DFT results

DFT (PBEsol) run on ordered Fe2Ga0.5Al2.5 (P4/mmm) (remark: without LO-TO splitting) finished: ω_max(Γ) = 389 cm⁻¹
DFT (r2SCAN) run on RbBeI3 (C2/m), I-site Se (3-fold site), substitution level 1/18 finished: total magnetic moment per cell = 1 μ_B, largest local magnetic moment (spin contribution) = 0.414 μ_B
DFT (r2SCAN) run on Zr3NbC2N2(11-20) slab (R-3m), 4.8 Å thick finished: density of electronic states g(E) within roughly 0.2 eV on either side of the Fermi level = 0.414 states/eV per atom
DFT (PBEsol) run on Cu3Ge(10-10) slab (P6_3/mmc), 13.6 Å thick finished: density of electronic states g(E) within roughly 0.2 eV on either side of the Fermi level = 0.339 states/eV per atom
PET-MAD-S 1.6 (machine-learned potential) run on Rb2NbF2Br4 (C2/m) finished: polycrystalline shear modulus in the Voigt-Reuss-Hill approximation = 6.36 GPa, Hill-averaged Young's modulus = 16.02 GPa, Hill-averaged Poisson ratio = 0.258, longitudinal wave velocity of the polycrystalline aggregate = 2.270 km s⁻¹, transverse acoustic velocity v_T in polycrystalline form = 1.296 km s⁻¹, Debye temperature from elastic constants = 137.6 K
DFT (r2SCAN) run on SrAgO2 (P4/mmm), Ag-site Au, substitution level 1/8 finished: density of electronic states g(E) within roughly 0.4 eV on either side of the Fermi level = 0.128 states/eV per atom
BLYP run on Ta5TiC5Si (Cm), neutral H interstitial defect, vs. pure elements, 36 atoms/cell (remark: doubtful: it includes the strain energy of another functional's geometry) finished: defect formation enthalpy ΔH_f = 0.53 eV
DFT (r2SCAN) run on Mn3FeNi2(1 1 0) slab (P4/mmm), 6.0 Å thick (remark: doubtful) finished: vacuum work function = 4.43 eV